First-principles data

[r²SCAN ΔSCF on r²SCAN+rVV10 geometries] bare Cu(111), surface Cu atom (bonded to 9 Cu, and to Si of the adsorbate; level with the adsorbate-free surface's top heavy atom; one of 3 alike) beside reacted SiCl2 (split into ClSi (on Cu) and Cl (on Cu)), coverage 1.14 per nm² (remark: its lab check passed, but had no case like this; other products may be lower): core-level Cu 2p3/2 binding energy (from the Fermi level, calibrated to one measured line) = 933.08 eV, core-level Cu 2p3/2 binding-energy shift (relative to the substrate's own line) = 0.27 eV, initial-state part of the Cu 2p3/2 shift (relative to the substrate's own line) = 0.38 eV, final-state (screening) part of the Cu 2p3/2 shift (relative to the substrate's own line) = -0.11 eV